{"formula": "Mg2Re4Si5", "sg": "Ibam", "case": "(101) surface", "xc": "DFT (r2SCAN)", "work function [eV]": 4.1}
{"formula": "TiNiPb", "sg": "P-4m2", "xc": "DFT-PBEsol", "volume per atom [Å³/atom]": 18}
{"formula": "bismuth ruthenate (Bi2Ru2O7)", "sg": "Fd-3m", "xc": "SCAN", "magnetic moment [μ_B/atom]": 0.0}
{"formula": "K3Se3Cl", "sg": "Amm2", "xc": "r2SCAN+rVV10", "magnetic moment [μ_B/atom]": 0.0}
{"formula": "Ba3P", "sg": "P63/mcm", "xc": "r2SCAN+rVV10", "enthalpy of formation [eV/atom]": -0.7}
{"formula": "ZnNi9Si2AsO16", "sg": "R-3m", "xc": "r2SCAN+U", "remark": "the magnetic order is undecided", "magnetic moment [μ_B/atom]": 0.0}
{"formula": "NaLi2In3Se3S3", "sg": "Cm", "xc": "r2SCAN+rVV10", "bulk modulus [GPa]": 50}
{"formula": "KNa5(PO4)2", "sg": "P21", "xc": "DFT (r2SCAN)", "magnetic moment [μ_B/atom]": 0.0}
{"formula": "Cu3Au3Nb2Te8", "sg": "R3m", "xc": "DFT (r2SCAN)", "volume per atom [Å³/atom]": 29}
{"formula": "Ge3P5", "sg": "Cm", "xc": "hybrid DFT (HSE06)", "calculated band gap Eg [eV]": 1.5}
{"formula": "Ba2CuWO6", "sg": "I4/mmm", "xc": "r2SCAN+U with independent particles and r2SCAN+U's gap, at 589 nm", "birefringence at 589 nm (if below the direct band gap)": 0.454, "refractive index n at 589 nm (below the direct band gap)": 2.60}
{"formula": "Sr9O7", "sg": "R-3m", "xc": "r2SCAN+rVV10", "theoretical density [g/cm³]": 4.57, "energy above the lowest-energy combination of other phases [meV per atom]": 64, "cohesive energy [eV/atom]": 4.94, "density of states at the Fermi level [per eV per atom]": 0.16}